Computed values

- gaseous OsF6⁻, anion of: osmium hexafluoride: ωB97M-V//ωB97X-D3(BJ) ground-state multiplicity 4
- gaseous IrBr(CO)2⁺, cation of: bromodicarbonyliridium: ωB97M-V//ωB97X-D3(BJ) ground-state multiplicity 2
- gaseous MoH2Cl2, name: dichlorodihydridomolybdenum: ωB97M-V//ωB97X-D3(BJ) ground-state multiplicity 3
- gaseous CuF(NH2)⁺, cation of: amidofluorocopper: ωB97M-V//ωB97X-D3(BJ) (remark: a ground state's spin is unsure) ground-state multiplicity 3